First-principles data

Crystal	Case	Method	Remark	Log10 of the uptake rate on Ru(0001) over that on HfO2 (150 °C)	Log10 of the uptake rate on Ru(0001) over that on HfO2 (250 °C)
bare Ru(0001) versus amorphous HfO2 with 6.7 OH per nm²	initial uptake of (cyclopentadienyl)tris(dimethylamido)hafnium after the inhibitor butylphosphonic acid (100 Pa; a full layer wherever it stays), precursor at 10 Pa	transition-state theory on optB88-vdW//r²SCAN+rVV10 (no better than guessing on published processes)	r2SCAN+rVV10 missed its lab check on sticking probabilities; first steps on ideal surfaces, not a film's selectivity; one patch of a glass that a learned potential made; this approach missed its lab check on selectivity; uptake on HfO2 is rough; uptake on Ru(0001) may be too low	-72.3	-58.5